DFT results

KCrSnSe4 (space group Pm) by r²SCAN+rVV10 → Néel temperature T_N 79 K, MFA critical temperature T_c 190 K, θ_CW 19 K, bandwidth of the spin-wave dispersion 54 meV, speed of the fastest magnons 14 km/s
La6PdAu2N (space group P21/c) by r2SCAN → La 5d orbital occupancy per atom 2.0, mean energy of the filled lanthanum 5d states measured from the Fermi level -1.76 eV, La 4f orbital occupancy per atom 0.2, mean energy of the filled lanthanum 4f states measured from the Fermi level -1.99 eV, Pd 4d orbital occupancy per atom 9.2, mean energy of the filled palladium 4d states measured from the Fermi level -3.75 eV
Bi₃CrO₇ (space group C222₁, no. 20) by HSE06 → calculated band gap 0.63 eV
ScZrAuZn (space group Pmm2, no. 25) by r2SCAN → total magnetic moment per atom 0.00 μ_B/atom
C11H21N2O5P (space group P21) by r²SCAN+rVV10 → distance between the nearest hydrogen and nitrogen atoms 1.03 Å, distance between the nearest carbon and hydrogen atoms 1.09 Å, distance between the nearest carbon and oxygen atoms 1.22 Å, distance between the nearest carbon and nitrogen atoms 1.29 Å, distance between the nearest phosphorus and oxygen atoms 1.48 Å, nearest-neighbour spacing d(C–C) 1.49 Å
PbFCl-type CaHBr by r²SCAN+rVV10 → bandgap pressure coefficient α_P -164 meV/GPa, calculated ∂E_g/∂(ln V) 3.72 eV, calculated direct-gap volume deformation potential a_V 3.72 eV, K 22.7 GPa
Sr₂Pd₃ZnSn₄ (space group P4̄m2, no. 115) by r2SCAN → zz component of the Sr electric-field-gradient tensor in its principal axis system 2.27 ×10²¹ V/m², η of the EFG at Sr 0.52, size of the Sr NMR quadrupolar coupling C_Q 16.7 MHz, highest NQR transition frequency for Sr 2.73 MHz, zz component of the Zn electric-field-gradient tensor in its principal axis system -1.11 ×10²¹ V/m², η of the EFG at Zn 0.00
La₂IrAgIn (space group P2₁/m, no. 11) by r2SCAN → CIE L* 76, redness (a*) -1, CIELAB b* (+ yellow, − blue) 3, C* (CIELAB color) 3
LuMnF₆ (space group I4/mmm, no. 139) by r²SCAN+U → total magnetic moment per atom 0.00 μ_B/atom
V₁₂MoSi₃ (space group Pmmm, no. 47) by r2SCAN → unscreened Drude plasma energy 2.07 eV, position of the lowest plasmon resonance 21.44 eV, Q_LSP (−ε′/ε″) at 633 nm 0.17, absorptance averaged over the solar spectrum in the opaque limit 34 %, visible transmittance T_vis at a film thickness of 10 nm 16 %, hyperbolic bandwidth 0.00 eV
PbFe₂(SeO₃)₄ (space group P1, no. 1) by r²SCAN+U → Se 4p orbital occupancy per atom 2.1, occupied Se 4p band center relative to the valence band maximum -5.05 eV, O 2p orbital occupancy per atom 4.9, occupied O 2p band center relative to the valence band maximum -3.03 eV
In₅Sn (space group C2/m, no. 12) by r2SCAN → real relative permittivity (n² − k²) at 633 nm -38, ε_2 at 633 nm 26
Y₂CrIr₃ (space group R3̄m, no. 166) by r2SCAN → Y 4d PDOS at E_F (states/eV/Y atom) 0.38, Cr 3d PDOS at E_F (states/eV/Cr atom) 1.15, Ir 5d PDOS at E_F (states/eV/Ir atom) 0.46
SrBiRuO6 (space group P-31c) by r2SCAN → E above hull 18 meV per atom, cohesion energy 4.62 eV/atom, crystallographic density D_x 6.10 g/cm³, ΔE_f with SOC -1.521 eV/atom
SrCaMg₂In₄ (space group R3̄m, no. 166) by r2SCAN → volume per atom 28.3 Å3/atom
Ba₂ScAs₂ (space group Ibam, no. 72) by r²SCAN+rVV10 → mean Bader effective charge Q_B of Ba 1.22 e, mean Bader effective charge Q_B of Sc 1.45 e, mean Bader effective charge Q_B of As -1.95 e
MgNi₅Al₆ (space group Cmmm, no. 65) by r2SCAN → mean Bader effective charge Q_B of Mg 1.56 e, mean Bader effective charge Q_B of Ni -2.07 e, mean Bader effective charge Q_B of Al 1.47 e
La2Pt8B (space group Amm2) by r2SCAN → calculated band gap 0.00 eV
BaAmCl6 (space group R-3) by r²SCAN+rVV10 → abs(m_spin) on Am (SOC) 4.92 Bohr magnetons, net μ_spin (SOC) 4.87 μB per formula unit
Cs₂KAuF₆ (space group Fm3̄m, no. 225) by r²SCAN shifted to the HSE06 gap → direct optical absorption onset E_onset at 10 μm⁻¹ 3.12 eV, optical absorption coefficient for vertical transitions at a wavelength of 589 nm 0.00 per μm, photovoltaic efficiency limit of a 0.5 μm film from direct optical transitions 1.1 %
Pd₃Si (space group C2/m, no. 12) by r2SCAN → real relative permittivity (n² − k²) at 633 nm -5.5, ε_2 at 633 nm 26
SrMg₄Pt (space group Pmma, no. 51) by r2SCAN → ω_p 4.33 eV, root mean square (RMS) electron velocity on the Fermi surface 5.73 ×10⁵ m/s, figure of merit ρ_0λ 16.3 ×10⁻¹⁶ Ω m², smallest intraband plasma frequency 3.47 eV, ω_p,max 4.80 eV, figure of merit ρλ along the optimal transport axis 13.9 ×10⁻¹⁶ Ω m²
NaAm5Se8 (space group I-4) by r²SCAN+rVV10 → calculated band gap in the semiconducting spin channel 2.87 eV
La₂YAg₆ (space group P6/mmm, no. 191) by r2SCAN (remark: metallic, and in good metals electrons carry most of the heat) → ratio of bulk to shear moduli (K/G) 3.60, compressional wave velocity 3.28 km/s, shear wave velocity 1.48 km/s, mean sound speed 1.67 km/s, θ_Debye 173 K, κ_min 0.42 W/m-K
Ba3Mg2 (space group P-3m1) by r2SCAN → ΔH_f 0.02 eV/atom
CsPrW2O8 (space group C2/c) by r2SCAN → m_h* (17° from c) 1.8 mₑ, hole eff. mass (17° from bc-plane normal) 5.6 mₑ, hole effective mass along b 10 mₑ
Cr₂Pt₉Au (space group P4/mmm, no. 123) by r2SCAN → abs(m_spin) on Cr (SOC) 3.13 Bohr magnetons
Li₂PdTeO₆ (space group R3, no. 146) by HSE06 → calculated minimum vertical gap between the valence and conduction bands 3.69 eV, calculated band-gap energy (incl. SOC) 3.66 eV, calculated spin-orbit-corrected direct band-gap energy 3.66 eV
Ti₂CuSi₄ (space group Cmcm, no. 63) by r2SCAN → average volume of titanium atoms by Bader partitioning 9.8 Å3, average volume of copper atoms by Bader partitioning 12.0 Å3, average volume of silicon atoms by Bader partitioning 16.3 Å3
ZnFe₂O₄ (space group R3m, no. 160) by HSE06 → calculated band gap 2.72 eV [measured: ZnFe2O4 (Fd-3m): band gap 1.88 eV]
Tl3MoF6 (space group R-3m) by r²SCAN+U → E above hull 41 meV per atom, crystallographic density D_x 7.29 g/cm³, ΔE_f with SOC -2.205 eV/atom
MgMn(SeO4)2 (space group I-4m2) by r²SCAN+U → Mn 3d orbital occupancy per atom 5.1, occupied Mn 3d band center relative to the valence band maximum -1.43 eV, Se 4p orbital occupancy per atom 1.4, occupied Se 4p band center relative to the valence band maximum -6.24 eV, O 2p orbital occupancy per atom 5.0, occupied O 2p band center relative to the valence band maximum -3.09 eV